| Formula | Space group | Method | Theoretical E_g (1L) [eV] |
|---|---|---|---|
| PdSe4Te | C2/m | hybrid DFT (HSE06) | 0.48 |
| Na2Se·5H2O | Cmcm | hybrid DFT (HSE06) | 2.96 |
| F8Ge3 | P21/c | r2SCAN+rVV10 | 5.26 |
| GeOSe | C2 | hybrid DFT (HSE06) | 3.60 |
| C10H8CdCl2N2 | Pban | hybrid DFT (HSE06) | 3.19 |
| Br7In3Se | P3m1 | r2SCAN+rVV10 | 2.87 |
| C8H8Cu3I3N6S | P-1 | hybrid DFT (HSE06) | 3.21 |
| aluminum monotelluride | R3m | hybrid DFT (HSE06) | 2.45 |
| C3H3KO3 | P21/c | hybrid DFT (HSE06) | 4.35 |
| ClGaGe | Cmcm | hybrid DFT (HSE06) | 1.19 |
| lithium gold bromide LiAu2Br5 | P1 | hybrid DFT (HSE06) | 2.06 |
| LiSnBr3 | Cmc21 | hybrid DFT (HSE06) | 4.05 |
| BrO2SbZn | P21/m | hybrid DFT (HSE06) | 3.94 |
| ordered VTe0.5Se1.5 | Pm | r2SCAN+rVV10 | 0.00 |
| SSe2Zr | P21/m | hybrid DFT (HSE06) | 1.47 |
| ISeY | Pmmn | hybrid DFT (HSE06) | 3.28 |